{"formula": "cubic AlRu", "sg": "#221", "case": "step running along the [001] direction on the (110) facet, unreconstructed, one layer high", "xc": "RPBE on rescaled PBEsol geometries", "remark": "not checked against measurements; fitted to a few narrow terraces", "A in the step energy per length β(w) = β0 + A/w² (w = terrace width) [meV Å]": 717}
{"formula": "cubic Ta", "sg": "#229", "case": "step running along the [1-10] direction on the (110) facet, unreconstructed, one layer high", "xc": "r2SCAN+rVV10 on rescaled PBEsol geometries", "remark": "not checked against measurements; run without spin, though a magnetic state lies lower; not resolved from the numerical error", "A in the step energy per length β(w) = β0 + A/w² (w = terrace width) [meV Å]": 60}
{"formula": "cubic Al", "sg": "#225", "case": "step running along the [011] direction on the (100) facet, unreconstructed, one layer high", "xc": "LDA on rescaled PBEsol geometries", "remark": "not checked against measurements; not converged with the slab's thickness or the k-mesh; not resolved from the numerical error", "A in the step energy per length β(w) = β0 + A/w² (w = terrace width) [meV Å]": 13}
{"formula": "cubic AlNi", "sg": "#221", "case": "step running parallel to [011] on Al-terminated (100) terraces, unreconstructed, one layer high", "xc": "LDA on rescaled PBEsol geometries", "remark": "not checked against measurements; fitted to a few narrow terraces", "A in the step energy per length β(w) = β0 + A/w² (w = terrace width) [meV Å]": 372}
{"formula": "cubic Ir", "sg": "#225", "case": "close-packed step with a triangular microfacet (type B) between (111) terraces, unreconstructed, one layer high", "xc": "RPBE on rescaled PBEsol geometries", "remark": "not checked against measurements; not resolved from the numerical error", "A in the step energy per length β(w) = β0 + A/w² (w = terrace width) [meV Å]": 434}
{"formula": "Mo", "sg": "Im-3m", "case": "step along [1-10] on the (110) surface, unreconstructed, one layer high", "xc": "RPBE on rescaled PBEsol geometries", "remark": "not checked against measurements; not resolved from the numerical error", "A in the step energy per length β(w) = β0 + A/w² (w = terrace width) [meV Å]": -346}
{"formula": "cubic Rh", "sg": "#225", "case": "close-packed step with a triangular microfacet (type B) between (111) terraces, unreconstructed, one layer high", "xc": "LDA on rescaled PBEsol geometries", "remark": "not checked against measurements; not resolved from the numerical error", "A in the step energy per length β(w) = β0 + A/w² (w = terrace width) [meV Å]": 194}